Computed values

Bi2MgS4 (Pnma), (110) surface by r2SCAN -> specific surface energy 0.3 J/m^2
Sr2GaTaO6 (I4/m), (001) surface by r2SCAN -> specific surface energy 1.3 J/m^2
SnP2O6F2 (P-3), (0001) surface by r2SCAN -> specific surface energy 0.0 J/m^2
ScInTeO6 (P321), (10-11) surface by r2SCAN (remark: may be polar) -> specific surface energy 1.3 J/m^2
SrRhSn4 (Cmcm), (130) surface by r2SCAN -> specific surface energy 0.6 J/m^2
Mg8Ni7RuRh8In8 (I-4m2), (301) surface, no spin by r2SCAN -> specific surface energy 1.6 J/m^2
ScHf2N (P-3m1), (0001) surface by r2SCAN -> specific surface energy 1.8 J/m^2
AlB2-type MgB2 (P6/mmm), (11-22) surface by PBEsol -> specific surface energy 2.1 J/m^2
K2In(HF2)S2 (C2221), (510) surface by r²SCAN+rVV10 -> specific surface energy 0.5 J/m^2
La2MgO2Se2 (P42/nmc), (103) surface by r²SCAN+rVV10 -> specific surface energy 0.9 J/m^2
Sn5O6 (P21/c), (110) surface by r2SCAN -> specific surface energy 0.5 J/m^2
InAl2P3 (Cc), (021) surface by r2SCAN -> specific surface energy 1.1 J/m^2
RbNb3Mo2O14 (R-3m), (0001) surface by r2SCAN -> specific surface energy 0.2 J/m^2
Mg5PtV12O36 (P-1), (21-1) surface by r2SCAN (remark: perhaps lowered by a distortion) -> specific surface energy 1.0 J/m^2
Al5GeP4 (I-4m2), (118) surface by PBEsol -> specific surface energy 0.9 J/m^2
CaCu9In2 (P4/mbm), (211) surface by r2SCAN -> specific surface energy 1.3 J/m^2
Ti7In2Ga2B8 (P-6m2), (0001) surface by r2SCAN -> specific surface energy 0.3 J/m^2
TiNiSi (P-62m), (11-21) surface by r2SCAN -> specific surface energy 2.2 J/m^2
TiSb (P213), (110) surface by r2SCAN -> specific surface energy 1.1 J/m^2
KMo3Se3 (P63/m), (12-30) surface by r²SCAN+rVV10 -> specific surface energy 0.4 J/m^2
KLa3SnTe3 (P21/m), (102) surface by r²SCAN+rVV10 -> specific surface energy 0.6 J/m^2
Bi4Sc3InO16 (P2), (110) surface by r2SCAN -> specific surface energy 1.3 J/m^2
RbSc3O5 (C2/m), (100) surface by r²SCAN+rVV10 -> specific surface energy 0.9 J/m^2
AgCu3O4 (P-6m2), (20-21) surface by r2SCAN (remark: may be polar) -> specific surface energy 0.9 J/m^2